First-principles data

rev-vdW-DF2 gives the loss of one I atom from adsorbed MoO₂I₂ to the Mo(321) surface, leaving MoO₂I* and I*, at an iodine precoverage of 5.4 atoms per nm² (periodic surface cell of 1.11 square nanometres) (remark: the saddle has no imaginary mode on a rigid slab; the layer rearranges into a higher form than its reference, and a lower one may exist) a Mo-I separation at the saddle point for the dissociating bond of 3.86 Å, a net QTAIM charge on the adsorbate in the transition state of -2.19 e and a zero-point energy contribution to the forward activation barrier of -0.02 eV.